GGA-PBEsol gives the band of the symmetric C-H stretch of CH3 bonded to N (2 modes per cell) at the reacting site after the step O-SiMe3* + Sn(NMe2)4 → O-Sn(NMe2)3* + SiMe3(NMe2) (earlier: SiMe3(NMe2) binds at O-H and loses NMe2 as HNMe2) on hydroxylated α-cristobalite SiO2(101) (single silanols, 4.9 OH/nm²) (1.6 nm² cell) (remark: not checked against measurements; the product may have lower forms) an IR intensity per cell with the field normal to the surface of 33 km/mol.

GGA-PBEsol gives the band of the Ge-N stretch of NH2 bonded to Ge (mixed with the wag of NH2 bonded to Ge; one mode per cell) at the reacting site after the step NH3(g) → NH2* + H* (at neighbouring atoms of two dimers in one row (bare Ge and bare Ge)) on clean 2×1-reconstructed Si(001) surface (2.4 nm² cell) (remark: not checked against measurements; the product may have lower forms; rough, from few k-points) a per-cell infrared absorption intensity summed over x and y in the surface plane of 61 km/mol.

GGA-PBEsol predicts that the band of the skeletal bend at C bonded to three C and Ru (2 modes per cell) at the reacting site after the step O-H* + Ru(EtCp)(dmpd) → O-Ru(EtCp)* + Hdmpd (dmpd = 2,4-dimethylpentadienyl) on hydroxylated monoclinic HfO2(-111), with 2.3 terminal OH and 2.3 bridging OH per nm² (1.3 nm² cell) (remark: not checked against measurements; the product may have lower forms) has an IR intensity per cell with the field normal to the surface of 4.0 km/mol.